We ran G0W0@r2SCAN on K₂HfReO₆ [Fm3̄m, #225] (start: r²SCAN) and found that its G0W0 quasiparticle weight at the Fermi level (r2SCAN starting point) is 0.57, its G0W0 band narrowing at the Fermi level (r2SCAN starting point) is 14 % and its G0W0 occupied bandwidth (r2SCAN starting point) is 0.48 eV.